intermetallic PtAgCu<sub>2</sub> (Pmm2, orthorhombic) by r²SCAN → density of states within about 0.2 eV of the Fermi level 0.328 states/eV per atom, mean Fermi velocity 7.354 10⁵ m/s
hafnium tantalum niobium carbide (HfTaNbC<sub>3</sub>) (Imm2, orthorhombic), neutral C vacancy (VC) (site 3 of 3), 30-atom supercell, referenced to the pure elements by PBEsol → defect formation energy 0.66 eV
ordered Ge<sub>0.625</sub>Si<sub>0.375</sub> (P1, triclinic), Si-site In (InSi) (site 3 of 3), 1/12 substitution by PET-OMAD-S (machine-learned potential) → substitution energy 0.65 eV
zinc-blende CdO(110) surface, 5.4 Å thin film by LDA → electron affinity 5.19 eV